Relaxed structures from a DFT study of Al substituting for Si at the coincidence interface of Pnma NiSi(010) with Ta-terminated WC-type TaN(0001)

They can include metastable forms and reference structures, such as a clean host or a free molecule. Learned potentials proposed many of the starting structures, and made any amorphous part.

A slab (AlN57Ni72Si71Ta76), relaxed in r2SCAN with the first 58 atoms held:
277
Lattice="5.1101 5.5699 0 -15.3303 11.1397 0 0 0 34.4" pbc="T T F"
N -0.074 0.085 13.691
N -1.903 2.437 13.698
N 1.021 2.714 13.693
N -3.801 4.75 13.738
N -0.84 5.051 13.725
N 2.139 5.364 13.677
N 0.242 7.666 13.691
N -10.554 9.184 13.733
N -7.588 9.476 13.725
N -4.634 9.766 13.745
N -12.416 11.509 13.699
N -9.488 11.824 13.68
N -6.497 12.125 13.7
N -11.359 14.149 13.678
N -8.415 14.457 13.674
N -8.675 6.841 13.757
N -5.695 7.109 13.754
N -2.747 7.384 13.77
N -1.7 10.045 13.775
Ta 0.819 4.392 15.137
Ta 1.862 7.042 15.098
Ta -7.904 11.197 15.1
Ta -12.706 13.131 15.128
Ta -9.766 13.466 15.105
Ta -6.839 13.784 15.136
Ta -0.34 1.745 15.156
Ta -2.147 4.115 15.248
Ta 3.726 4.629 15.182
Ta -7.13 6.185 15.24
Ta -4.139 6.348 15.224
Ta -1.116 6.737 15.195
Ta -8.928 8.512 15.241
Ta -5.986 8.781 15.188
Ta -3.072 9.076 15.245
Ta -0.087 9.301 15.15
Ta -13.846 10.562 15.159
Ta -10.824 10.837 15.226
Ta -4.951 11.445 15.183
Si 2.403 5.701 17.246
Ni -6.505 12.171 17.19
Ni 1.123 1.718 17.268
Si -0.159 3.743 17.339
Ni 0.737 7.537 17.307
Si -10.601 8.76 17.346
Si -7.922 10.109 17.319
Si -12.514 11.301 17.301
Si -9.82 14.911 17.269
Ni -1.857 2.303 17.388
Si -2.525 5.937 17.367
Si -5.017 9.732 17.426
Si -2.6 10.581 17.409
Ni -8.991 12.522 17.361
Ni -11.563 13.456 17.361
Si -5.064 4.278 17.529
Ni -9.11 6.964 17.486
Ni -4.237 7.472 17.526
Ni -6.747 7.99 17.485
Ni -1.676 8.162 17.463
Ta -0.317 1.745 6.504
Ta -5.16 3.797 6.535
Ta -2.203 4.093 6.522
Ta 0.757 4.385 6.508
Ta 3.72 4.674 6.5
Ta -7.036 6.136 6.544
Ta -4.082 6.434 6.542
Ta -1.127 6.73 6.529
Ta 1.832 7.024 6.513
Ta -8.913 8.476 6.529
Ta -5.958 8.771 6.54
Ta -3.004 9.069 6.544
Ta -13.758 10.533 6.501
Ta -10.797 10.822 6.509
Ta -7.837 11.113 6.519
Ta -4.88 11.408 6.535
Ta -12.685 13.173 6.5
Ta -9.722 13.462 6.502
Ta -6.761 13.753 6.514
N -0.048 0.083 7.969
N -1.935 2.432 7.981
N 1.026 2.723 7.971
N -3.819 4.775 8.005
N -0.861 5.069 7.99
N 2.1 5.362 7.974
N -8.652 6.82 8.007
N -5.698 7.114 8.014
N -2.743 7.412 8.011
N 0.214 7.707 7.996
N -10.532 9.165 7.986
N -7.575 9.456 7.999
N -4.619 9.752 8.011
N -1.666 10.049 8.014
N -12.418 11.513 7.971
N -9.458 11.803 7.977
N -6.498 12.096 7.99
N -11.344 14.153 7.967
N -8.382 14.444 7.972
Ta -0.329 1.746 9.38
Ta -5.173 3.797 9.415
Ta -2.214 4.091 9.402
Ta 0.746 4.385 9.385
Ta 3.705 4.677 9.376
Ta -7.054 6.139 9.427
Ta -4.097 6.434 9.424
Ta -1.139 6.729 9.409
Ta 1.821 7.023 9.388
Ta -8.934 8.484 9.41
Ta -5.976 8.777 9.42
Ta -3.021 9.071 9.427
Ta -13.776 10.539 9.378
Ta -10.817 10.83 9.387
Ta -7.858 11.123 9.395
Ta -4.9 11.416 9.414
Ta -12.701 13.177 9.376
Ta -9.742 13.469 9.376
Ta -6.782 13.762 9.39
N -0.055 0.083 10.825
N -1.933 2.433 10.835
N 1.021 2.723 10.825
N 2.099 5.359 10.825
N -10.544 9.173 10.845
N -12.426 11.514 10.828
N -9.472 11.806 10.831
N -6.507 12.104 10.843
N -11.352 14.155 10.82
N -8.392 14.45 10.824
N -3.821 4.771 10.867
N -0.863 5.066 10.851
N -8.66 6.827 10.871
N -5.705 7.114 10.878
N -2.748 7.409 10.877
N 0.211 7.704 10.851
N -7.586 9.46 10.856
N -4.627 9.754 10.873
N -1.673 10.047 10.881
Ta -0.326 1.747 12.269
Ta -5.168 3.787 12.303
Ta -2.205 4.087 12.304
Ta 0.755 4.381 12.273
Ta 3.706 4.676 12.267
Ta -7.055 6.138 12.331
Ta -4.094 6.426 12.326
Ta -1.135 6.72 12.303
Ta 1.833 7.02 12.264
Ta -8.935 8.492 12.311
Ta -5.978 8.777 12.313
Ta -3.019 9.066 12.332
Ta -13.778 10.54 12.27
Ta -10.822 10.831 12.289
Ta -7.861 11.127 12.272
Ta -4.901 11.421 12.305
Ta -12.703 13.176 12.261
Ta -9.748 13.473 12.254
Ta -6.784 13.772 12.279
Si -0.546 1.051 18.802
Ni 3.73 4.472 18.802
Si 2.021 2.975 18.875
Ni -14.125 10.655 18.908
Si -7.92 13.857 18.86
Si -3.301 3.03 19.011
Ni -1.589 4.532 19.005
Ni 0.965 5.109 18.953
Si -0.671 6.731 18.99
Ni -11.549 10.015 19.031
Si -10.631 12.147 18.975
Ni -4.059 5.281 19.212
Si -5.77 6.776 19.164
Si -8.233 8.353 19.191
Si -3.163 8.533 19.221
Ni -6.532 10.006 19.184
Si -5.616 12.193 19.241
Ni -1.458 10.084 19.287
Ni -8.997 10.613 19.261
Ni -3.974 10.692 19.326
Ni 1.032 1.653 20.541
Ni -1.58 2.322 20.515
Si 2.676 5.698 20.505
Ni -11.696 13.507 20.529
Si -10 15.001 20.548
Si 0.102 3.823 20.594
Si -12.575 11.318 20.607
Ni 0.977 7.244 20.673
Ni -9.121 12.822 20.682
Si -4.97 3.884 20.844
Si -2.414 5.777 20.775
Ni -1.55 7.942 20.82
Si -10.053 9.387 20.786
Ni -6.62 13.475 20.817
Si -7.489 5.75 20.941
Ni -9.189 7.224 20.939
Ni -4.114 7.266 20.897
Si -4.989 9.446 20.924
Si -7.452 11.275 20.85
Ni -6.649 7.923 20.95
Si -0.592 1.062 22.183
Si 1.996 2.923 22.192
Ni 3.669 4.449 22.184
Ni 1.102 5.107 22.248
Si -3.123 2.921 22.317
Ni -1.441 4.436 22.326
Ni -14.211 10.729 22.252
Si -10.789 12.265 22.276
Si -8.248 14.132 22.348
Si -0.57 6.63 22.402
Ni -11.67 10.062 22.35
Ni -9.116 10.728 22.41
Ni -3.991 5.125 22.494
Si -3.117 8.518 22.543
Si -5.7 12.214 22.541
Si -5.677 6.641 22.594
Si -8.229 8.535 22.574
Ni -6.548 10.036 22.599
Ni -1.43 10.023 22.574
Ni -3.999 10.698 22.6
Ni 1.022 1.674 23.88
Ni -1.508 2.307 23.882
Si 0.178 3.819 23.931
Si 2.694 5.628 23.906
Ni -11.788 13.536 23.907
Si -10.102 15.06 23.924
Ni 1.064 7.187 23.991
Si -12.58 11.354 23.98
Ni -9.221 12.896 23.993
Si -2.353 5.7 24.087
Ni -1.466 7.889 24.146
Si -10.152 9.48 24.061
Ni -6.689 13.549 24.119
Si -4.896 3.837 24.19
Ni -4.034 7.214 24.203
Ni -9.223 7.256 24.194
Si -7.564 11.363 24.17
Si -7.504 5.706 24.294
Ni -6.63 7.895 24.282
Si -4.954 9.418 24.275
Si -0.66 0.99 25.472
Ni -14.202 10.774 25.512
Si -2.938 2.82 25.606
Ni -1.328 4.425 25.615
Ni 3.604 4.396 25.583
Ni 1.15 4.986 25.6
Ni -9.23 10.785 25.618
Si -8.348 8.706 25.747
Si -10.748 12.488 25.654
Si -8.297 14.223 25.702
Si 1.907 2.746 25.769
Si -0.419 6.569 25.765
Si -3.037 8.553 25.792
Ni -6.602 10.097 25.831
Ni -11.716 10.225 25.797
Si -5.794 12.256 25.822
Ni -3.888 5.021 25.894
Si -5.6 6.539 25.901
Ni -1.308 9.984 25.943
Ni -4.032 10.743 25.881
Ni -6.76 7.953 27.15
Ni 1.4 7.01 27.22
Ni 0.648 1.336 27.286
Ni -3.976 7.234 27.292
Ni -9.301 7.44 27.271
Ni -1.393 7.789 27.33
Si -12.616 11.682 27.343
Ni -6.818 13.597 27.341
Ni -11.628 13.829 27.349
Si 0.03 3.61 27.414
Si -2.242 5.76 27.438
Si -4.725 3.516 27.481
Si -7.598 5.974 27.52
Si -10.142 9.491 27.455
Si -10.287 15.798 27.455
Si 2.29 4.757 27.628
Si -5.089 9.236 27.607
Ni -2.421 3.569 27.709
Al -7.959 11.35 27.674
Ni -10.376 11.679 27.736
Si -1.541 1.443 27.851
Ni -2.957 9.489 27.891
Ni -5.674 11.29 27.889
Si -9.217 13.638 27.889

A slab (AlN57Ni72Si71Ta76), relaxed in r2SCAN with the first 58 atoms held:
277
Lattice="5.1101 5.5699 0 -15.3303 11.1397 0 0 0 34.4" pbc="T T F"
N -0.074 0.085 13.691
N -1.903 2.437 13.698
N 1.021 2.714 13.693
N -3.801 4.75 13.738
N -0.84 5.051 13.725
N 2.139 5.364 13.677
N 0.242 7.666 13.691
N -10.554 9.184 13.733
N -7.588 9.476 13.725
N -4.634 9.766 13.745
N -12.416 11.509 13.699
N -9.488 11.824 13.68
N -6.497 12.125 13.7
N -11.359 14.149 13.678
N -8.415 14.457 13.674
N -8.675 6.841 13.757
N -5.695 7.109 13.754
N -2.747 7.384 13.77
N -1.7 10.045 13.775
Ta 0.819 4.392 15.137
Ta 1.862 7.042 15.098
Ta -7.904 11.197 15.1
Ta -12.706 13.131 15.128
Ta -9.766 13.466 15.105
Ta -6.839 13.784 15.136
Ta -0.34 1.745 15.156
Ta -2.147 4.115 15.248
Ta 3.726 4.629 15.182
Ta -7.13 6.185 15.24
Ta -4.139 6.348 15.224
Ta -1.116 6.737 15.195
Ta -8.928 8.512 15.241
Ta -5.986 8.781 15.188
Ta -3.072 9.076 15.245
Ta -0.087 9.301 15.15
Ta -13.846 10.562 15.159
Ta -10.824 10.837 15.226
Ta -4.951 11.445 15.183
Si 2.403 5.701 17.246
Ni -6.505 12.171 17.19
Ni 1.123 1.718 17.268
Si -0.159 3.743 17.339
Ni 0.737 7.537 17.307
Si -10.601 8.76 17.346
Si -7.922 10.109 17.319
Si -12.514 11.301 17.301
Si -9.82 14.911 17.269
Ni -1.857 2.303 17.388
Si -2.525 5.937 17.367
Si -5.017 9.732 17.426
Si -2.6 10.581 17.409
Ni -8.991 12.522 17.361
Ni -11.563 13.456 17.361
Si -5.064 4.278 17.529
Ni -9.11 6.964 17.486
Ni -4.237 7.472 17.526
Ni -6.747 7.99 17.485
Ni -1.676 8.162 17.463
Ta -0.317 1.745 6.504
Ta -5.16 3.797 6.535
Ta -2.203 4.093 6.522
Ta 0.757 4.385 6.508
Ta 3.72 4.674 6.5
Ta -7.036 6.136 6.544
Ta -4.082 6.434 6.542
Ta -1.127 6.73 6.529
Ta 1.832 7.024 6.513
Ta -8.913 8.476 6.529
Ta -5.958 8.771 6.54
Ta -3.004 9.069 6.544
Ta -13.758 10.533 6.501
Ta -10.797 10.822 6.509
Ta -7.837 11.114 6.519
Ta -4.88 11.408 6.534
Ta -12.685 13.173 6.5
Ta -9.722 13.462 6.502
Ta -6.761 13.753 6.514
N -0.049 0.083 7.969
N -1.935 2.432 7.981
N 1.026 2.723 7.971
N -3.819 4.775 8.005
N -0.861 5.069 7.99
N 2.1 5.362 7.974
N -8.652 6.82 8.007
N -5.698 7.114 8.014
N -2.743 7.412 8.011
N 0.214 7.707 7.996
N -10.532 9.165 7.986
N -7.575 9.456 7.999
N -4.619 9.752 8.011
N -1.666 10.049 8.014
N -12.418 11.513 7.971
N -9.458 11.803 7.977
N -6.498 12.096 7.99
N -11.344 14.153 7.967
N -8.382 14.444 7.972
Ta -0.329 1.746 9.38
Ta -5.173 3.797 9.415
Ta -2.214 4.091 9.402
Ta 0.746 4.385 9.385
Ta 3.705 4.677 9.376
Ta -7.054 6.139 9.427
Ta -4.097 6.434 9.424
Ta -1.139 6.729 9.409
Ta 1.821 7.023 9.388
Ta -8.934 8.484 9.41
Ta -5.976 8.777 9.42
Ta -3.021 9.071 9.427
Ta -13.776 10.539 9.378
Ta -10.817 10.83 9.387
Ta -7.858 11.123 9.395
Ta -4.899 11.416 9.414
Ta -12.701 13.177 9.376
Ta -9.742 13.469 9.376
Ta -6.782 13.762 9.39
N -0.055 0.083 10.825
N -1.933 2.433 10.835
N 1.021 2.723 10.825
N 2.099 5.359 10.825
N -10.544 9.173 10.845
N -12.426 11.514 10.828
N -9.472 11.806 10.831
N -6.507 12.104 10.843
N -11.352 14.155 10.82
N -8.392 14.45 10.824
N -3.821 4.771 10.867
N -0.863 5.066 10.851
N -8.66 6.827 10.871
N -5.705 7.114 10.878
N -2.748 7.409 10.877
N 0.211 7.704 10.851
N -7.586 9.46 10.856
N -4.627 9.754 10.873
N -1.673 10.048 10.881
Ta -0.326 1.746 12.269
Ta -5.168 3.787 12.303
Ta -2.205 4.087 12.304
Ta 0.755 4.381 12.273
Ta 3.706 4.676 12.267
Ta -7.055 6.138 12.331
Ta -4.093 6.426 12.326
Ta -1.135 6.72 12.303
Ta 1.833 7.02 12.264
Ta -8.935 8.492 12.311
Ta -5.978 8.777 12.313
Ta -3.019 9.066 12.332
Ta -13.778 10.54 12.27
Ta -10.822 10.831 12.289
Ta -7.861 11.127 12.272
Ta -4.901 11.421 12.305
Ta -12.703 13.177 12.261
Ta -9.748 13.473 12.254
Ta -6.784 13.772 12.279
Si -0.546 1.051 18.805
Ni 3.728 4.471 18.805
Si 2.022 2.969 18.879
Ni -14.127 10.651 18.915
Si -7.942 13.866 18.873
Si -3.299 3.026 19.013
Ni -1.587 4.53 19.007
Ni 0.968 5.105 18.956
Si -0.666 6.729 18.99
Ni -11.554 10.014 19.031
Si -10.637 12.149 18.979
Ni -4.056 5.279 19.212
Si -5.768 6.774 19.162
Si -8.235 8.356 19.188
Si -3.162 8.534 19.22
Ni -6.535 10.01 19.181
Si -5.617 12.197 19.242
Ni -1.456 10.083 19.286
Ni -9.002 10.614 19.259
Ni -3.975 10.694 19.323
Ni 1.032 1.649 20.548
Ni -1.578 2.32 20.523
Si 2.677 5.694 20.512
Ni -11.7 13.502 20.541
Si 0.107 3.821 20.6
Si -12.576 11.31 20.617
Si -10.007 15 20.555
Ni 0.981 7.242 20.679
Ni -9.131 12.821 20.69
Si -4.967 3.882 20.843
Si -2.41 5.779 20.773
Ni -1.547 7.941 20.819
Si -10.062 9.388 20.783
Si -7.456 11.278 20.843
Ni -6.627 13.478 20.823
Si -7.487 5.752 20.936
Ni -9.188 7.225 20.933
Ni -4.112 7.266 20.894
Ni -6.649 7.925 20.943
Si -4.987 9.444 20.916
Si -0.592 1.058 22.191
Si 1.995 2.915 22.205
Ni 3.668 4.445 22.197
Si -3.119 2.923 22.319
Ni -1.44 4.437 22.324
Ni 1.106 5.102 22.261
Ni -14.217 10.722 22.261
Si -10.803 12.26 22.293
Si -0.565 6.63 22.403
Ni -11.674 10.062 22.37
Ni -9.121 10.731 22.398
Si -8.261 14.131 22.359
Ni -3.991 5.129 22.488
Si -3.117 8.522 22.536
Si -5.692 12.201 22.523
Si -5.679 6.644 22.589
Si -8.232 8.541 22.563
Ni -6.546 10.032 22.587
Ni -1.429 10.026 22.57
Ni -3.994 10.695 22.593
Ni 1.013 1.661 23.896
Ni -1.508 2.304 23.892
Si 0.169 3.82 23.936
Si 2.705 5.634 23.92
Ni -11.795 13.525 23.926
Ni 1.069 7.196 23.995
Si -12.613 11.333 24.02
Ni -9.229 12.883 24.01
Si -10.107 15.062 23.956
Si -2.355 5.711 24.077
Ni -1.465 7.901 24.137
Si -10.129 9.499 24.075
Si -7.573 11.353 24.149
Ni -6.668 13.55 24.081
Si -4.891 3.845 24.185
Ni -4.036 7.224 24.194
Ni -9.212 7.253 24.176
Si -7.507 5.702 24.293
Ni -6.635 7.895 24.275
Si -4.962 9.424 24.279
Si -0.642 0.987 25.491
Si -2.938 2.839 25.609
Ni -1.336 4.448 25.615
Ni 3.607 4.397 25.61
Ni 1.141 5.016 25.584
Ni -14.218 10.714 25.621
Si 1.903 2.786 25.735
Ni -9.192 10.783 25.686
Si -10.763 12.478 25.684
Si -8.246 14.185 25.659
Si -0.427 6.593 25.762
Si -3.032 8.552 25.791
Si -8.359 8.667 25.764
Ni -6.629 10.092 25.812
Ni -11.7 10.203 25.801
Si -5.778 12.252 25.77
Ni -3.885 5.037 25.889
Si -5.593 6.552 25.894
Ni -1.305 9.99 25.936
Ni -4.051 10.741 25.906
Ni 1.397 7.03 27.223
Ni -6.747 7.959 27.154
Ni 0.704 1.423 27.269
Ni -3.979 7.251 27.302
Ni -9.321 7.382 27.291
Ni -1.382 7.799 27.344
Ni -6.845 13.561 27.305
Si 0.018 3.637 27.396
Si -2.246 5.777 27.443
Si -12.609 11.633 27.367
Ni -11.722 13.787 27.367
Si -4.72 3.54 27.489
Si -7.555 5.97 27.498
Si -10.161 9.429 27.47
Si 2.259 4.81 27.609
Si -5.082 9.275 27.591
Si -8.047 11.55 27.61
Si -10.473 15.932 27.593
Ni -2.413 3.589 27.719
Ni -10.367 11.613 27.749
Si -1.525 1.469 27.835
Ni -2.945 9.495 27.888
Ni -5.891 11.286 27.854
Al -9.31 13.74 28.012

A slab (AlN57Ni72Si71Ta76), relaxed in r2SCAN with the first 58 atoms held:
277
Lattice="5.1101 5.5699 0 -15.3303 11.1397 0 0 0 34.4" pbc="T T F"
N -0.074 0.085 13.691
N -1.903 2.437 13.698
N 1.021 2.714 13.693
N -3.801 4.75 13.738
N -0.84 5.051 13.725
N 2.139 5.364 13.677
N 0.242 7.666 13.691
N -10.554 9.184 13.733
N -7.588 9.476 13.725
N -4.634 9.766 13.745
N -12.416 11.509 13.699
N -9.488 11.824 13.68
N -6.497 12.125 13.7
N -11.359 14.149 13.678
N -8.415 14.457 13.674
N -8.675 6.841 13.757
N -5.695 7.109 13.754
N -2.747 7.384 13.77
N -1.7 10.045 13.775
Ta 0.819 4.392 15.137
Ta 1.862 7.042 15.098
Ta -7.904 11.197 15.1
Ta -12.706 13.131 15.128
Ta -9.766 13.466 15.105
Ta -6.839 13.784 15.136
Ta -0.34 1.745 15.156
Ta -2.147 4.115 15.248
Ta 3.726 4.629 15.182
Ta -7.13 6.185 15.24
Ta -4.139 6.348 15.224
Ta -1.116 6.737 15.195
Ta -8.928 8.512 15.241
Ta -5.986 8.781 15.188
Ta -3.072 9.076 15.245
Ta -0.087 9.301 15.15
Ta -13.846 10.562 15.159
Ta -10.824 10.837 15.226
Ta -4.951 11.445 15.183
Si 2.403 5.701 17.246
Ni -6.505 12.171 17.19
Ni 1.123 1.718 17.268
Si -0.159 3.743 17.339
Ni 0.737 7.537 17.307
Si -10.601 8.76 17.346
Si -7.922 10.109 17.319
Si -12.514 11.301 17.301
Si -9.82 14.911 17.269
Ni -1.857 2.303 17.388
Si -2.525 5.937 17.367
Si -5.017 9.732 17.426
Si -2.6 10.581 17.409
Ni -8.991 12.522 17.361
Ni -11.563 13.456 17.361
Si -5.064 4.278 17.529
Ni -9.11 6.964 17.486
Ni -4.237 7.472 17.526
Ni -6.747 7.99 17.485
Ni -1.676 8.162 17.463
Ta -0.317 1.745 6.504
Ta -5.16 3.797 6.535
Ta -2.203 4.093 6.522
Ta 0.757 4.385 6.508
Ta 3.72 4.674 6.5
Ta -7.036 6.135 6.544
Ta -4.082 6.433 6.542
Ta -1.127 6.73 6.529
Ta 1.832 7.024 6.513
Ta -8.913 8.476 6.529
Ta -5.958 8.771 6.54
Ta -3.004 9.069 6.544
Ta -13.758 10.533 6.501
Ta -10.796 10.822 6.509
Ta -7.837 11.113 6.519
Ta -4.88 11.408 6.535
Ta -12.685 13.173 6.5
Ta -9.722 13.462 6.502
Ta -6.761 13.753 6.514
N -0.048 0.083 7.969
N -1.935 2.432 7.981
N 1.026 2.723 7.971
N -3.819 4.775 8.005
N -0.861 5.069 7.99
N 2.1 5.362 7.974
N -8.652 6.82 8.007
N -5.698 7.114 8.014
N -2.743 7.412 8.011
N 0.214 7.707 7.996
N -10.532 9.165 7.986
N -7.575 9.456 7.999
N -4.619 9.752 8.011
N -1.666 10.049 8.014
N -12.418 11.513 7.971
N -9.458 11.803 7.977
N -6.498 12.096 7.99
N -11.344 14.153 7.967
N -8.382 14.444 7.972
Ta -0.329 1.746 9.38
Ta -5.173 3.797 9.415
Ta -2.214 4.091 9.402
Ta 0.746 4.385 9.385
Ta 3.705 4.677 9.376
Ta -7.054 6.139 9.427
Ta -4.097 6.434 9.424
Ta -1.139 6.729 9.409
Ta 1.821 7.023 9.388
Ta -8.934 8.484 9.41
Ta -5.976 8.777 9.42
Ta -3.021 9.071 9.427
Ta -13.776 10.539 9.378
Ta -10.817 10.83 9.387
Ta -7.858 11.123 9.395
Ta -4.899 11.416 9.414
Ta -12.701 13.177 9.376
Ta -9.742 13.469 9.376
Ta -6.782 13.762 9.39
N -0.055 0.083 10.825
N -1.933 2.433 10.835
N 1.022 2.723 10.825
N 2.1 5.359 10.825
N -10.544 9.173 10.845
N -12.426 11.514 10.828
N -9.472 11.806 10.831
N -6.507 12.104 10.843
N -11.352 14.155 10.82
N -8.392 14.45 10.824
N -3.821 4.771 10.867
N -0.863 5.066 10.851
N -8.66 6.827 10.871
N -5.705 7.114 10.878
N -2.748 7.409 10.877
N 0.211 7.704 10.851
N -7.586 9.46 10.856
N -4.627 9.754 10.873
N -1.673 10.047 10.881
Ta -0.326 1.747 12.269
Ta -5.168 3.787 12.303
Ta -2.205 4.087 12.304
Ta 0.755 4.381 12.273
Ta 3.706 4.676 12.267
Ta -7.055 6.138 12.331
Ta -4.093 6.426 12.326
Ta -1.135 6.72 12.303
Ta 1.833 7.02 12.264
Ta -8.935 8.492 12.311
Ta -5.978 8.777 12.313
Ta -3.019 9.065 12.332
Ta -13.778 10.54 12.27
Ta -10.822 10.831 12.289
Ta -7.861 11.127 12.272
Ta -4.901 11.421 12.305
Ta -12.703 13.176 12.261
Ta -9.748 13.473 12.254
Ta -6.784 13.772 12.279
Si -0.548 1.056 18.808
Ni 3.727 4.474 18.804
Si 2.02 2.974 18.877
Ni -14.128 10.658 18.909
Si -7.923 13.861 18.857
Si -3.3 3.026 19.015
Ni -1.588 4.532 19.011
Ni 0.966 5.109 18.955
Si -0.668 6.732 18.993
Ni -11.552 10.016 19.028
Si -10.636 12.148 18.974
Ni -4.055 5.277 19.216
Si -5.765 6.772 19.163
Si -8.236 8.353 19.187
Si -3.16 8.528 19.224
Ni -6.534 10.003 19.181
Si -5.616 12.188 19.239
Ni -1.455 10.08 19.286
Ni -9.001 10.613 19.257
Ni -3.973 10.688 19.326
Ni 1.032 1.657 20.546
Ni -1.58 2.325 20.527
Si 2.675 5.702 20.511
Ni -11.699 13.508 20.532
Si -10.004 15.003 20.546
Si 0.104 3.828 20.602
Si -12.575 11.318 20.607
Ni 0.979 7.246 20.683
Ni -9.125 12.824 20.674
Si -2.411 5.776 20.784
Ni -1.545 7.94 20.823
Si -10.058 9.382 20.776
Si -7.454 11.276 20.84
Ni -6.624 13.475 20.812
Si -4.966 3.884 20.852
Si -7.487 5.745 20.939
Ni -9.19 7.22 20.931
Ni -4.111 7.262 20.904
Ni -6.651 7.919 20.942
Si -4.99 9.438 20.918
Si -0.591 1.069 22.194
Si 1.998 2.926 22.2
Ni 3.67 4.453 22.189
Ni -14.213 10.731 22.246
Si -3.125 2.917 22.338
Ni -1.44 4.436 22.332
Ni 1.105 5.11 22.263
Si -10.791 12.262 22.273
Si -8.253 14.133 22.342
Si -0.561 6.641 22.421
Ni -11.67 10.06 22.353
Ni -9.119 10.727 22.389
Ni -3.991 5.121 22.506
Si -3.111 8.52 22.542
Si -5.705 12.207 22.525
Si -5.683 6.639 22.591
Si -8.237 8.54 22.559
Ni -6.551 10.032 22.588
Ni -1.431 10.022 22.579
Ni -4.004 10.696 22.587
Ni 1.029 1.675 23.887
Ni -1.506 2.307 23.902
Si 0.179 3.824 23.943
Si 2.706 5.638 23.92
Ni -11.779 13.531 23.911
Si -10.098 15.066 23.924
Ni 1.069 7.191 24.029
Si -12.587 11.348 23.979
Ni -9.227 12.886 23.984
Si -2.339 5.712 24.085
Si -10.135 9.488 24.064
Si -7.579 11.354 24.149
Ni -6.686 13.548 24.098
Si -4.898 3.831 24.211
Ni -4.039 7.222 24.181
Ni -9.23 7.255 24.17
Ni -1.468 7.892 24.173
Si -7.531 5.713 24.277
Ni -6.645 7.899 24.268
Si -4.968 9.422 24.274
Si -0.636 0.995 25.487
Ni -14.193 10.762 25.533
Si -2.94 2.852 25.64
Ni -1.317 4.437 25.615
Ni 3.625 4.397 25.592
Ni 1.161 4.994 25.61
Ni -9.198 10.768 25.674
Si -10.74 12.462 25.653
Si -8.302 14.212 25.669
Si 1.934 2.753 25.761
Ni -3.866 5.066 25.834
Si -0.407 6.574 25.818
Si -3.071 8.544 25.797
Si -8.364 8.656 25.765
Ni -6.639 10.093 25.811
Ni -11.705 10.2 25.774
Si -5.78 12.261 25.785
Si -5.605 6.534 25.871
Ni -1.365 10.001 25.893
Ni -4.064 10.736 25.909
Ni -6.737 7.949 27.147
Ni 1.442 6.999 27.239
Ni 0.712 1.354 27.285
Ni -4.023 7.23 27.307
Ni -9.317 7.396 27.308
Ni -1.475 7.749 27.318
Si -12.561 11.647 27.346
Ni -6.861 13.566 27.311
Ni -11.606 13.798 27.342
Si 0.063 3.612 27.394
Si -2.301 5.729 27.485
Si -7.551 5.962 27.499
Si -10.183 9.453 27.479
Si -10.327 15.85 27.499
Al -4.772 3.625 27.572
Si 2.317 4.769 27.624
Si -5.073 9.264 27.605
Si -8.004 11.496 27.571
Ni -2.318 3.539 27.722
Ni -10.293 11.671 27.758
Si -1.496 1.42 27.874
Ni -2.927 9.489 27.902
Ni -5.859 11.282 27.863
Si -9.229 13.7 27.884
